amorphous In-Ga-Zn oxide (In:Ga:Zn = 4:2:3), O atom (bonded to 2 In and 2 Ga; 3.37 Å from the defect) at an O vacancy holding one H (charge -1; as H on metal; the missing O was bonded to 2 In and 2 Ga; nearest metals In at 1.5 Å, Zn at 1.7 Å, In at 2.3 Å, Ga at 2.8 Å and Ga at 3.7 Å)
functional: LAK on r2SCAN geometries
remark: such values missed their lab check; a learned potential made the glass; metals trap two of the electrons, and in HSE06 such forms are almost never as stable as charge +1
C_Q(¹⁷O): 2.55 MHz

oxygen vacancy (V_O) in amorphous indium gallium zinc oxide with In:Ga:Zn = 5:1:6, 162-atom sample no. 2
functional: HSE06 + transition-state theory with r2SCAN prefactors
remark: a learned potential made the glass; not checked against measurements; corrected for the glass's own relaxation
log10 D (cm²/s) at 100 °C, q = +2: -20.8
log10 D (cm²/s) at 200 °C, q = +2: -16.4
log10 D (cm²/s) at 300 °C, q = +2: -13.5
log10 D (cm²/s) at 400 °C, q = +2: -11.6

amorphous MgSiO3, reaction Si-O + NH3 → Si-NH2 + H-O of one molecule with one Si-O bond, at one 1.56 Å bond picked for a low transition state and for a low product, with the attacked Si bonded to 4 O, and the leaving O to 1 Si and 1 Mg at an angle of 135° to the bond
functional: r2SCAN+rVV10
remark: this method missed its lab check on reaction energies; a learned potential made the glass; other bonds change too; the search is unsure in glasses with a metal; the attacked bond doesn't fully break
Δ_rG at 25 °C and gas partial pressures of 1 bar each: 0.44 eV
Δ_rG at 400 °C and gas partial pressures of 1 bar each: 1.09 eV
Δ_rG at 900 °C and gas partial pressures of 1 bar each: 1.92 eV

amorphous In-Zn oxide (In:Zn = 1:1), O atom (bonded to 3 In; 3.15 Å from the defect) at an O vacancy holding two H (charge 0; as two H on metals; the missing O was bonded to 4 In; nearest metals In at 2.1 Å, In at 2.1 Å, In at 2.3 Å, In at 2.5 Å and In at 3.5 Å)
functional: HSE06 on r2SCAN geometries
remark: such values missed their lab check; a learned potential made the glass; includes a lasting rearrangement of the glass
C_Q(¹⁷O): 3.32 MHz

hexafluoroacetylacetone (enol) adsorbed on a free sheet of graphene, coverage 0.77 per nm², intact
functional: rev-vdW-DF2//r2SCAN+rVV10
remark: not checked against measurements
E_ads (negative for stable adsorption): -0.54 eV

gas-phase dissociative ionization e⁻ + C7F8 → C7F7⁺ (SMILES F[C](F)c1c(F)c(F)c(F)c(F)c1F) + F + 2 e⁻, parent molecule: octafluorotoluene
functional: r2SCAN-D4//ωB97X-D3(BJ)
reaction threshold energy from thermochemistry at 0 K: 12.29 eV

AlCTi₂ MAX phase (space group P6₃/mmc)
functional: HSE06
remark: not checked against measurements
total Fermi surface area, summed over both spins: 18.2 Å⁻²
mean Fermi velocity v_F: 6.55 ×10⁵ m/s
DOS at E_F: 0.242 states/(eV atom)

gas-phase dissociative electron attachment e⁻ + SiH2(SMe) → SiH2⁻ + SMe
functional: B2GP-PLYP-D3(BJ)//ωB97X-D3(BJ)
remark: not checked against measurements
reaction threshold energy from thermochemistry at 0 K: 1.74 eV

amorphous In-Zn oxide (In:Zn = 1:3), Zn atom (bonded to 5 O at 1.97 to 2.29 Å), defect-free, quenched sample 2
functional: LAK on r2SCAN geometries
remark: such values missed their lab check; a learned potential made the glass; the sign means little, as η is near 1
⁶⁷Zn quadrupolar coupling constant C_Q: 29.3 MHz

hydrogen interstitial near the heterointerface of an amorphous SiO₂ film on amorphous InGaZnO₄, 4.1 Å into the amorphous SiO2 from interface 2, bonded to 1 O at charge +1, bonded to 1 Si at charge -1
functional: HSE06
remark: one site in one model
net spin moment, q = +1: 0.00 μ_B
H–O bond length, the shortest bond of the H atom, in charge state +1: 1.027 Å
IAO charge on the hydrogen atom (q = +1): 0.41 e

gaseous Ti(OH)
functional: PBE0-D3(BJ)
remark: a ground state's spin is unsure
R(Ti-O), central atom-ligand: 1.833 Å
IAO charge on the central Ti: 0.50 e
q(Ti) of the central atom from Bader analysis: 0.70 e

otherwise clean 2×1 surface of fully strained Si₀.₇₅Ge₀.₂₅(001) on Si, in-plane strain −1.0%, reaction Cl* + H* → HCl(g) (recombinative desorption) at neighbouring atoms of two dimers in one row (Ge-Cl and Ge-H), 2.36 nm² cell
functional: rev-vdW-DF2//r2SCAN+rVV10
remark: r2SCAN+rVV10 missed its lab check on barriers; one random arrangement of the alloy; the saddle may be that of another motion
activation energy E_a: 1.17 eV
activation energy of the reverse reaction starting from the adsorbed products: 0.14 eV
overall energy barrier including desorption (largest rise from any state to a later one): 1.45 eV